According to hybrid DFT (HSE06), a Li dopant on a Zn site complexed with a vacant Zn site (Li_Zn–Va_Zn) in wurtzite zinc monoxide (charge -2, spin 1/2, about C1 symmetry, nucleus: Zn with 4 O at 1.95 to 1.97 Å, 1.97 Å from the atom with the most spin) (remark: the isotropic part lacks core polarization) has a principal ⁶⁷Zn hyperfine value (smallest in size) of -18.8 MHz, a principal ⁶⁷Zn hyperfine value (middle in size) of -19.4 MHz and a principal ⁶⁷Zn hyperfine value (largest in size) of -24.3 MHz.